{"compound": "α-quartz SiO2(10-10) with 7.6 × 10¹⁴ vicinal silanols cm⁻²", "system": "etch step (*O)SiF3 + HCl(g) → *OH + SiClF3(g) (HCl breaking the last Si-O back bond; once the site has reacted with 2 HF), cell area 1.31 nm²", "method": "transition-state theory on HSE06-D3(BJ)//r2SCAN+rVV10 with a ωB97M-V cluster correction", "remark": "r2SCAN+rVV10 missed its lab check on barriers; a higher saddle may lie on the way", "decadic logarithm of the barrier-crossing frequency per vacant site in s⁻¹ from the gas at 1 Torr and 25 °C": -17.3, "decadic logarithm of the barrier-crossing frequency per vacant site in s⁻¹ from the gas at 1 Torr and 250 °C": -9.1, "decadic logarithm of the barrier-crossing frequency per vacant site in s⁻¹ from the gas at 1 Torr and 600 °C": -4.7, "log base 10 of the per-second reaction rate constant of the adsorbed species at 25 °C": -13.0, "log base 10 of the per-second reaction rate constant of the adsorbed species at 250 °C": -2.4, "log base 10 of the per-second reaction rate constant of the adsorbed species at 600 °C": 3.2}
{"compound": "amorphous HfO2 with 6.7 OH per nm²", "system": "etch step *Hf + *OH + HCl(g) → *Hf-Cl + H2O(g) (HCl turning OH into H2O), 1.19 nm² cell", "method": "transition-state theory on RPBE//r2SCAN+rVV10", "remark": "not checked against measurements; a barrierless path may exist; a higher saddle may lie on the way; a lower path may exist; one patch of a glass that a learned potential made; the products lie above the transition state; the saddle covers only a later part of the step", "common logarithm of the reaction frequency per free site in s⁻¹ at 250 °C, gas supplied at 1 Torr": 2.3, "common logarithm of the reaction frequency per free site in s⁻¹ at 600 °C, gas supplied at 1 Torr": 2.0, "common logarithm of k in s⁻¹ from the starting state of the path, 25 °C": 11.0}